Within DFT (r2SCAN), rhombohedral lanthanum iridium hydride LaIrH6 [R-3m, no. 166] is found to have an E_f of -0.61 eV atom⁻¹. triclinic Nb2N2SO [P-1, no. 2] was studied in hybrid DFT (HSE06), where its E_f equals -1.26 eV atom⁻¹. Within DFT (PBEsol), rhombohedral Ga2PSb [R3m, no. 160] is found to have an E_f of -0.19 eV atom⁻¹. Within DFT (LDA), tetragonal tungsten chromium nitride WCrN [P4/nmm, no. 129] is found to have an E_f of -0.43 eV atom⁻¹.